| Crystal | Case | Theory | Remark | Isotropic ¹³⁹La hyperfine coupling a [MHz] | Axial ¹³⁹La hyperfine coupling b (A∥ = a + 2b) [MHz] |
|---|---|---|---|---|---|
| A-lanthanum oxide | oxygen-site vacancy complexed with a hydrogen interstitial (V_{O}–H_{i}), charge -3, spin 1, on the O site with 4 La at a mean 2.39 Å, about C3v symmetry, nucleus: La with 7 O at 2.37 to 2.79 Å, 3.87 Å from the atom with the most spin, mean of 3 alike | DFT-HSE06 | hardly checked against measurements for such a metal; not fully relaxed; the orbital term is left out, and may be large; the isotropic part lacks core polarization | -0.03 | 1.49 |